Calculated properties

the study of a defect (r2SCAN, along one configuration coordinate) gives a Pd atom occupying a Ga lattice site (Pd_{Ga}) in ordered Ga₀.₂₅Al₀.₇₅N in Pm a full width at half maximum of the defect emission at 300 K of 0.47 eV and a total Huang-Rhys (HR) factor of the defect centre of 6.3.